Calculated properties

Within DFT (LDA), O-deficient monoclinic ZrO<sub>2</sub> (P21/c) with 1.56% of O sites vacant and uncompensated (Zr<sub>32</sub>O<sub>63</sub> supercell in its lowest-energy orientation, clamped to the +2% biaxially strained (001) plane of the polar phase) (remark: not checked against measurements) is found to have an ε<sub>r</sub>^S (static, mean) of 19.3, a static permittivity normal to the film at fixed strain, with its long axis in the film's plane and its twofold axis in the film's plane of 22.1, a tr(ε<sub>∞</sub>)/3 of 5.49, a smallest principal component of the clamped static dielectric tensor of 16.2, a middle eigenvalue of the static dielectric tensor at fixed strain of 19.6 and a largest principal static dielectric constant at fixed strain of 22.1.
Within DFT (LDA), Ca/Mo co-substituted ZrO<sub>2</sub> (monoclinic, P21/c) with cation fractions of 3.12% and 3.12%, respectively (stress-free, Zr<sub>30</sub>CaMoO<sub>64</sub> SQS supercell, one configuration) is found to have an ε<sub>r</sub>^S (static, mean) of 20.2, a smallest principal component of the clamped static dielectric tensor of 16.4, a middle eigenvalue of the static dielectric tensor at fixed strain of 21.2 and a largest principal static dielectric constant at fixed strain of 23.1.
Sc-doped m-ZrO<sub>2</sub> (space group P21/c), 6.25 cat.% Sc, with 1.56% compensating and 1.56% uncompensated vacancies on the O sites (stress-free, Zr<sub>30</sub>Sc<sub>2</sub>O<sub>62</sub> SQS supercell, one configuration) was studied in DFT (r2SCAN) (remark: not checked against measurements), where its ε<sub>r</sub>^S (static, mean) equals 19.8, its tr(ε<sub>∞</sub>)/3 equals 4.97, its smallest principal component of the clamped static dielectric tensor equals 16.7, its middle eigenvalue of the static dielectric tensor at fixed strain equals 20.6 and its largest principal static dielectric constant at fixed strain equals 22.0.
Ce-doped tetragonal ZrO<sub>2</sub> (P42/nmc) with 6.25% of the cation sites substituted (in-plane lattice fixed to the polar phase's (001) plane at -3% biaxial strain, most stable orientation of this phase, one Zr<sub>30</sub>Ce<sub>2</sub>O<sub>64</sub> special quasirandom structure) was studied in DFT (PBEsol) (remark: the same calculation in r2SCAN+rVV10 missed its lab check), where its ε<sub>r</sub>^S (static, mean) equals 40.5, its static ε<sub>33</sub>^S/ε<sub>0</sub> (axis 3 along both the film normal and the fourfold axis) equals 20.4, its smallest principal component of the clamped static dielectric tensor equals 20.4, its middle eigenvalue of the static dielectric tensor at fixed strain equals 45.1 and its largest principal static dielectric constant at fixed strain equals 56.0.
tetragonal (P42/nmc) ZrO<sub>2</sub> doped with Sc on 6.25% of the cation sites, with compensating vacancies on 1.56% and uncompensated vacancies on 3.12% of the O sites (stress-free, Zr<sub>30</sub>Sc<sub>2</sub>O<sub>61</sub> SQS supercell, one configuration) was studied in r²SCAN+rVV10 (remark: this method missed its lab check), where its ε<sub>r</sub>^S (static, mean) equals 40.9, its smallest principal component of the clamped static dielectric tensor equals 20.3, its middle eigenvalue of the static dielectric tensor at fixed strain equals 49.1 and its largest principal static dielectric constant at fixed strain equals 53.4.
polar orthorhombic (Pca21) Hf<sub>0.5</sub>Zr<sub>0.5</sub>O<sub>2</sub> with Sr on 3.12% of the cation sites and compensating vacancies on 1.56% of the O sites ((001) film, in-plane biaxial strain +1%, a single quasi-random Zr<sub>16</sub>Hf<sub>15</sub>SrO<sub>63</sub> configuration) was studied in r²SCAN+rVV10 (remark: not checked against measurements), where its ε<sub>r</sub>^S (static, mean) equals 24.2, its out-of-plane static dielectric constant at fixed strain equals 25.6, its tr(ε<sub>∞</sub>)/3 equals 4.84, its κ along the long axis a (static, fixed strain) equals 21.0, its ε<sub>b</sub> at fixed strain (static) equals 26.1 and its clamped static relative permittivity along the polar axis c equals 25.6.
Within DFT (LDA), Ce-doped tetragonal Hf<sub>0.5</sub>Zr<sub>0.5</sub>O<sub>2</sub> (P42/nmc) with 12.5% of the cation sites substituted (stress-free, Hf<sub>14</sub>Zr<sub>14</sub>Ce<sub>4</sub>O<sub>64</sub> SQS supercell, one configuration) (remark: the same calculation in r2SCAN+rVV10 missed its lab check) is found to have an ε<sub>r</sub>^S (static, mean) of 41.2, a smallest principal component of the clamped static dielectric tensor of 23.9, a middle eigenvalue of the static dielectric tensor at fixed strain of 47.6 and a largest principal static dielectric constant at fixed strain of 52.0.
Sc/Ta co-substituted Hf<sub>0.5</sub>Zr<sub>0.5</sub>O<sub>2</sub> (monoclinic, P21/c) with cation fractions of 6.25% and 6.25%, respectively (stress-free, Hf<sub>14</sub>Zr<sub>14</sub>Sc<sub>2</sub>Ta<sub>2</sub>O<sub>64</sub> SQS supercell, one configuration) was studied in DFT (PBEsol), where its ε<sub>r</sub>^S (static, mean) equals 19.8, its smallest principal component of the clamped static dielectric tensor equals 16.2, its middle eigenvalue of the static dielectric tensor at fixed strain equals 20.7 and its largest principal static dielectric constant at fixed strain equals 22.7.